First-principles data

ZrTi2O6 in C2/m
functional: HSE06 hybrid DFT
enthalpy of formation: -3.3 eV per atom

L21 Pd₂ZrIn, non-spin-polarized
functional: r2SCAN meta-GGA
enthalpy of formation: -0.8 eV per atom

monoclinic CaCr(PO₄)₂ in C2/m
functional: r2SCAN+U
enthalpy of formation: -2.6 eV per atom

orthorhombic HoBiS₃ in Pnma
functional: r2SCAN+rVV10
enthalpy of formation: -1.4 eV per atom